DFT results

crystal & system & method & r(O–Si) of the bond to the substrate prior to the kick [angstrom] & group-internal mean O–H bond length, pre-kick [angstrom] & initial net Bader charge of the group [e] & QTAIM charge of the kicked O atom prior to the kick [e] & mean partial charge from Bader analysis on the silicon attached to it before momentum transfer [e] \\
\hline
4.9 nm⁻² single-silanol α-cristobalite SiO$_2$(101) modified by 1.2 nm⁻² HCl & recoil ejection of H2O from the surface, H$_2$O launched as a whole along the outward normal, its O having 1 bond to surface Si and lying 1.40 Å below the outermost atom, 1.63 nm² surface cell, T = 0 K & r2SCAN & 1.65 & 1.12 & -0.14 & -1.48 & 3.23 \\